First-principles data

an isolated pair of neutral N and Sb atoms, lowest electronic state found; scalar-relativistic r²SCAN; highest occupied one-electron energy level at an internuclear separation of 0.15 Å: -3.74 eV; highest occupied one-electron energy level at an internuclear separation of 0.2 Å: -5.98 eV; highest occupied one-electron energy level at an internuclear separation of 0.25 Å: -5.66 eV; highest occupied one-electron energy level at an internuclear separation of 0.3 Å: -5.38 eV; highest occupied one-electron energy level at an internuclear separation of 0.35 Å: -4.63 eV; highest occupied one-electron energy level at an internuclear separation of 0.4 Å: -2.98 eV
Li–As pair (neutral atoms, isolated), energetically most favorable electronic state identified; scalar-relativistic r²SCAN; highest occupied one-electron energy level at an internuclear separation of 1.4 Å: -5.30 eV; highest occupied one-electron energy level at an internuclear separation of 1.5 Å: -4.60 eV; highest occupied one-electron energy level at an internuclear separation of 1.6 Å: -4.41 eV; highest occupied one-electron energy level at an internuclear separation of 1.8 Å: -4.10 eV; highest occupied one-electron energy level at an internuclear separation of 2 Å: -4.01 eV
Sn–Re pair (neutral atoms, isolated), energetically most favorable electronic state identified; scalar-relativistic r²SCAN; highest occupied one-electron energy level at an internuclear separation of 0.4 Å: -4.88 eV; highest occupied one-electron energy level at an internuclear separation of 0.45 Å: -4.50 eV; highest occupied one-electron energy level at an internuclear separation of 0.5 Å: -4.53 eV; highest occupied one-electron energy level at an internuclear separation of 0.6 Å: -5.87 eV; highest occupied one-electron energy level at an internuclear separation of 0.7 Å: -5.62 eV; highest occupied one-electron energy level at an internuclear separation of 0.8 Å: -5.53 eV
Be–Os pair (neutral atoms, isolated), energetically most favorable electronic state identified; scalar-relativistic r²SCAN; highest occupied one-electron energy level at an internuclear separation of 1 Å: -4.42 eV; highest occupied one-electron energy level at an internuclear separation of 1.1 Å: -5.10 eV; highest occupied one-electron energy level at an internuclear separation of 1.2 Å: -4.79 eV; highest occupied one-electron energy level at an internuclear separation of 1.3 Å: -4.68 eV; highest occupied one-electron energy level at an internuclear separation of 1.4 Å: -4.79 eV; highest occupied one-electron energy level at an internuclear separation of 1.5 Å: -4.66 eV
an isolated pair of neutral Nb and Mo atoms, lowest electronic state found; scalar-relativistic r²SCAN; highest occupied one-electron energy level at an internuclear separation of 1.3 Å: -2.98 eV; highest occupied one-electron energy level at an internuclear separation of 1.4 Å: -3.13 eV; highest occupied one-electron energy level at an internuclear separation of 1.5 Å: -3.32 eV; highest occupied one-electron energy level at an internuclear separation of 1.6 Å: -3.53 eV; highest occupied one-electron energy level at an internuclear separation of 1.8 Å: -3.69 eV; highest occupied one-electron energy level at an internuclear separation of 2 Å: -4.41 eV
Cr–Rb pair (neutral atoms, isolated), energetically most favorable electronic state identified; scalar-relativistic r²SCAN; highest occupied one-electron energy level at an internuclear separation of 0.25 Å: -4.33 eV; highest occupied one-electron energy level at an internuclear separation of 0.3 Å: -4.84 eV; highest occupied one-electron energy level at an internuclear separation of 0.35 Å: -3.49 eV; highest occupied one-electron energy level at an internuclear separation of 0.4 Å: -3.55 eV; highest occupied one-electron energy level at an internuclear separation of 0.45 Å: -4.28 eV; highest occupied one-electron energy level at an internuclear separation of 0.5 Å: -3.73 eV
Cd–In pair (neutral atoms, isolated), energetically most favorable electronic state identified; scalar-relativistic r²SCAN; highest occupied one-electron energy level at an internuclear separation of 0.35 Å: -5.14 eV; highest occupied one-electron energy level at an internuclear separation of 0.4 Å: -3.91 eV; highest occupied one-electron energy level at an internuclear separation of 0.45 Å: -4.37 eV; highest occupied one-electron energy level at an internuclear separation of 0.5 Å: -5.57 eV; highest occupied one-electron energy level at an internuclear separation of 0.6 Å: -4.19 eV; highest occupied one-electron energy level at an internuclear separation of 0.7 Å: -3.25 eV
Ga–Tc pair (neutral atoms, isolated), energetically most favorable electronic state identified; scalar-relativistic r²SCAN; highest occupied one-electron energy level at an internuclear separation of 2.2 Å: -4.38 eV
Sr–Hf pair (neutral atoms, isolated), energetically most favorable electronic state identified; scalar-relativistic r²SCAN; highest occupied one-electron energy level at an internuclear separation of 0.8 Å: -4.54 eV; highest occupied one-electron energy level at an internuclear separation of 0.9 Å: -4.35 eV; highest occupied one-electron energy level at an internuclear separation of 1 Å: -3.90 eV; highest occupied one-electron energy level at an internuclear separation of 1.1 Å: -4.24 eV; highest occupied one-electron energy level at an internuclear separation of 1.2 Å: -3.64 eV; highest occupied one-electron energy level at an internuclear separation of 1.3 Å: -3.78 eV
Y–Ru pair (neutral atoms, isolated), energetically most favorable electronic state identified; scalar-relativistic r²SCAN; highest occupied one-electron energy level at an internuclear separation of 0.7 Å: -2.16 eV; highest occupied one-electron energy level at an internuclear separation of 0.8 Å: -2.44 eV; highest occupied one-electron energy level at an internuclear separation of 0.9 Å: -2.71 eV; highest occupied one-electron energy level at an internuclear separation of 1 Å: -2.79 eV; highest occupied one-electron energy level at an internuclear separation of 1.1 Å: -2.79 eV; highest occupied one-electron energy level at an internuclear separation of 1.2 Å: -2.78 eV
Cl–W pair (neutral atoms, isolated), energetically most favorable electronic state identified; scalar-relativistic r²SCAN; highest occupied one-electron energy level at an internuclear separation of 0.7 Å: -5.01 eV; highest occupied one-electron energy level at an internuclear separation of 0.8 Å: -4.84 eV; highest occupied one-electron energy level at an internuclear separation of 0.9 Å: -4.09 eV; highest occupied one-electron energy level at an internuclear separation of 1 Å: -3.82 eV; highest occupied one-electron energy level at an internuclear separation of 1.1 Å: -4.15 eV; highest occupied one-electron energy level at an internuclear separation of 1.2 Å: -4.16 eV
an isolated pair of neutral He and Tl atoms, lowest electronic state found; scalar-relativistic r²SCAN; highest occupied one-electron energy level at an internuclear separation of 1.4 Å: -3.14 eV; highest occupied one-electron energy level at an internuclear separation of 1.5 Å: -3.07 eV; highest occupied one-electron energy level at an internuclear separation of 1.6 Å: -3.01 eV; highest occupied one-electron energy level at an internuclear separation of 1.8 Å: -2.93 eV; highest occupied one-electron energy level at an internuclear separation of 2 Å: -2.90 eV; highest occupied one-electron energy level at an internuclear separation of 2.2 Å: -2.88 eV